DFT results

When LiSc<sub>2</sub>TaO<sub>6</sub> (#146) is calculated with r2SCAN meta-GGA, the conduction-band density-of-states effective mass is 14 m_e, the N<sub>c</sub> at 300 K is 1.3e+21 per cm³, the E<sub>CB2</sub> − E<sub>CB1</sub> is 0.05 eV, the valence-band hole effective mass is 6.0 m_e, the m<sub>h</sub>* (DOS) is 13 m_e and the valence band effective density of states N<sub>v</sub> at 300 K is 1.1e+21 per cm³.